{"compound": "HgIn4As4Te", "space_group": "R3m, rhombohedral", "method": "DFT-PBEsol", "remark": "without LO-TO splitting", "highest-frequency Γ mode without LO–TO splitting [cm-1]": 214}
{"compound": "A15 Mo3Sn", "system": "+0.8% (110) biaxial strain", "method": "DFT-HSE06", "min. optical phonon freq. at Γ (imag. as negative) [cm-1]": 103.3}